First-principles data

With r²SCAN+rVV10, we obtain for HfSe6TaTi (#156) a ΔH_f of -1.23 eV atom⁻¹.